DFT results

Si(100)-(2×1), with one H on each dimer atom, reaction Si-H* + MgCp2 → Si-C5H5* + MgH(C5H5) (ligand's swap with surface hydrogen), 1.18 nm² cell
functional: r²SCAN+rVV10
change in the supercell dipole moment along the outward surface normal from the pre-reaction surface to the TS: 0.34 e Å
Hirshfeld charge on the reacting Si atom in the transition state: 0.12 e
Hirshfeld charge on the reacting H atom in the transition state: -0.18 e
Hirshfeld charge on the reacting Mg atom in the transition state: 0.43 e
Hirshfeld charge on the reacting C atom in the transition state: -0.10 e
outward dipole moment change Δμ per cell after the reaction step, relative to the surface before it, excluding any gas-phase product: 0.05 e Å